Calculated properties

Task: estimate the DD-PBE0 result for H at an interstitial site in amorphous In-Zn oxide (In:Zn = 5:1 at. ratio) (174-atom supercell, sample 2) (remark: a learned potential made the glass; the activation energy is too high, to judge by measurements).
Answer: activation energy for long-range migration out of the deepest trap site, charge +1 1.17 eV

Task: estimate the optB88-vdW//rev-vdW-DF2 result for the reaction Hf(NH3)CpCl2* → Hf(NH3)CpCl* + Cl* on Hf/N-terminated HfN(100) (remark: the same calculation in rev-vdW-DF2 missed its lab check; the program warned about an electronic state).
Answer: forward activation barrier from the adsorbed reactant 0.42 eV

Q: What does HSE06 give for Mg substituting for Ti in tetragonal strontium titanate in I4/mcm, #140 (charge -1, spin 1/2, about C1 symmetry, nucleus: Ti with 6 O at 1.87 to 2.08 Å, 1.95 Å from the atom with the most spin) (remark: this charge is never the stable one; some of the distortion may be the host's own)?
A: The ⁴⁷Ti isotropic hyperfine coupling constant is 4.62 MHz, the axial component of the ⁴⁷Ti hyperfine tensor, (A∥ − a_iso)/2 is -0.26 MHz, the CQ(⁴⁷Ti) is 22.3 MHz, the η is 0.64, the site spin magnetisation (Voronoi-cell integration) is -0.039 electrons and the PAW-sphere s spin population of the atom is -0.002 electrons.

Q: What does rev-vdW-DF2 give for the reaction Ru(Me-amd)2* → Ru(Me-amd)* + Me-amd* on Al-terminated RuAl(100) (Me-amd: N,N'-dimethylacetamidinate) (remark: this method missed its lab check; the saddle has no imaginary mode on a rigid slab; the saddle is mainly another motion than the bond's breaking)?
A: The forward activation barrier from the adsorbed reactant is 1.34 eV.

Q: What does LDA give for w-GaN:Sc with Sc at 50% of cation sites ((0001) epitaxial film, biaxial strain of -1%, alloy modelled by one Ga24Sc24N48 SQS, spatially uniform P reversal passing through hexagonal BN-like layers) (remark: the same calculation in r2SCAN+rVV10 missed its lab check; real films switch at far lower fields)?
A: The theoretical intrinsic coercivity from the steepest slope of the polarization-reversal path, forward is 17.3 MV/cm and the backward-switching intrinsic Ec, from the steepest gradient of the energy–polarization path is 17.1 MV/cm.

Q: What does r2SCAN+rVV10//rev-vdW-DF2 give for O–P bond cleavage in adsorbed PO, leaving O* and P*, on CoAl(110) with mixed Al/Co termination (remark: not checked against measurements; the slab's lower magnetic state isn't used)?
A: The surface reaction energy ΔE, each adsorbate in its own cell is -0.55 eV.

Task: estimate the r2SCAN result for Ru at the coincidence interface of Cu(001) with TiN(001) (one solute atom per 0.83 nm², matched at 13:9 surface cells, rotated by 33.7°, TiN strained by 1.5% and 1.5%) (remark: not checked against measurements; an idealized interface, with no sites tried inside the TiN).
Answer: fracture-surface segregation energy of a solute in Cu, from a bulk substitutional site to the Cu fracture surface, negative if bound 0.38 eV

Q: What does r2SCAN+rVV10 give for the Rh monomer on monolayer MoS2 (remark: this method missed its lab check on barriers)?
A: The hopping barrier along the easiest diffusion direction is 0.774 eV.